Compound; Space group; Case; Theory; Remark; Result
IrCuAl2; Cmme; neutral Al_Cu, 32-atom host supercell; r²SCAN; -; density of states N(E) averaged over approximately EF ± 0.4 eV 0.226 states/eV per atom
LuPd2Si(100) surface; Pnma; thickness t = 7.1 Å; r²SCAN; -; "avg. NN distance rNN 2.530 Å; film thickness measured between the outermost atomic centers 5.810 Å; closest atom–atom distance 2.392 Å"
Ti2WNi; Fm-3m; Hf_Ti, 1 out of 16; r²SCAN+SOC; doubtful: it includes the strain energy of another functional's geometry; ΔE_sub 0.35 eV
Ba2VSe3S; P21; -; PET-OMat-S (machine-learned potential); -; formation energy from the elements -1.49 eV/atom
In6NP4As; P3m1; neutral In_P (site 4 of 4), 36 atoms per supercell, pure elements as reference; PET-OMat-S (machine-learned potential); -; defect formation energy 2.31 eV
ordered Mg0.2Hg0.8Te; R3m; neutral V_Mg, 40-atom host supercell; r²SCAN; -; "mean outward relaxation of the nearest neighbours around the defect -0.205 Å; maximum host-atom displacement 0.345 Å"
BaAuAl2Ge; I4mm; -; MVS; -; density of states N(E) averaged over approximately EF ± 0.4 eV 0.264 states/eV per atom
Ba3MoO6; P21/c; Sr_Ba (6-fold site), 1 out of 12; HSE; -; "calculated largest spacing between adjacent energy levels near the Fermi level 3.507 eV; calculated gap between the highest occupied and lowest unoccupied levels 3.507 eV"
Zr4NbCN4; R-3m; neutral C_N (next to 6 Zr), 30-atom host supercell; GGA-PBEsol; doubtful: it relaxed to a cell whose proportions differ from the given one's by over 8%; density of states N(E) averaged over approximately EF ± 0.4 eV 0.306 states/eV per atom
Y2Cu2Ga(110) surface; Cmmm; thickness t = 3.9 Å; GGA-PBEsol; -; surface energy γ 1.48 J/m2
ruthenium(IV) oxide; Pa-3; Ag_Ru, 1 out of 8; AM05; -; density of states N(E) averaged over approximately EF ± 0.4 eV 0.572 states/eV per atom
Zr3Fe2Au(101) surface; P4/mmm; thickness t = 5.9 Å; HSE; doubtful; net magnetization 0.27 μB/atom
FeCoPt(11-20) surface; P-6m2; thickness t = 4.1 Å; PBEsol+DMFT; -; calculated Eg 0.00 eV
Ti3Cu4Ge2; P-62m; -; MACE-MPA-0 (machine-learned potential); -; incompressibility 138 GPa
MgYCu2(110) surface; Fm-3m; thickness t = 11.6 Å; r²SCAN; -; density of states N(E) averaged over approximately EF ± 0.2 eV 0.725 states/eV per atom
NiAu6Cu5(001) surface; Immm; thickness t = 6.0 Å; HSE; -; calculated Eg 0.00 eV
wurtzite-derived beryllium silicon nitride(010) surface; -; thickness t = 8.6 Å; rSCAN; doubtful: it includes the strain energy of another functional's geometry; surface energy γ 2.62 J/m2
TaMo2SeS5; Cm; -; rev-vdW-DF2; -; mean atomic volume 18.6 Å³ per atom
BaYb2NiO5; -; (100)-oriented slab, approx. thickness 7 Å, Mn instead of the outermost Ni; PBEsol+SOC; doubtful; WF 2.34 eV
BaMnAl3; Pm-3m; Ca_Ba, 1 out of 8; GGA-PBEsol; -; ΔE_sub 0.13 eV
Nb2PdAl3; P63/mmc; -; MACE-MPA-0 (machine-learned potential); without LO-TO splitting; top zone-centre optical mode 456 cm^-1
Y2LuScO6; P21/c; (001) surface, 8.6 Å film; HSE; -; "avg. NN distance rNN 2.099 Å; film thickness measured between the outermost atomic centers 7.331 Å; closest atom–atom distance 1.980 Å"
A15 V3Pd; Pm-3n; -; GGA-PBEsol; -; incompressibility 216 GPa
RhPdAs; P-62m; (10-10) surface, 5.6 Å film; r²SCAN+D3(BJ); -; surface energy γ 1.93 J/m2
BaNi4O8; R-3m; B_O (site 1 of 2), 1 out of 16; r²SCAN; doubtful: a label or description may not fit the structure that was computed; ΔE_sub -1.15 eV
La3IrSn3Ge2(10-10) surface; P-62m; thickness t = 13.2 Å; mBEEF; doubtful: the cells may differ in a second way, such as a distortion that only some of them made, so their differences needn't come from the stated change; density of states N(E) averaged over approximately EF ± 0.2 eV 0.417 states/eV per atom
Cs2PSe5; P-1; neutral V_Se (site 5 of 5), 32-atom host supercell; r²SCAN; -; "mean outward relaxation of the nearest neighbours around the defect -0.765 Å; maximum host-atom displacement 1.388 Å"
dimagnesium carbide(110) surface; Fm-3m; thickness t = 11.5 Å; r²SCAN; -; electron affinity (EA) 3.27 eV
wolframite-type nickel molybdate; P2/c; -; r²SCAN; -; "unit-cell edge length a 4.571 Å; unit-cell edge length b 5.669 Å; length of lattice vector c 4.865 Å"
Sn2Ge3SeTe4; Imm2; -; LDA; doubtful: it includes the strain energy of another functional's geometry; formation energy from the elements -0.18 eV/atom
W2Ir9Pt; P4/mmm; neutral V_Ir (site 1 of 4), 48-atom host supercell; GGA-PBEsol; -; density of states N(E) averaged over approximately EF ± 0.4 eV 0.690 states/eV per atom
ordered Sr0.5Ca1.5Ge(010) surface; Pmc21; thickness t = 9.0 Å; HSE; -; E_vac − E_VBM 2.52 eV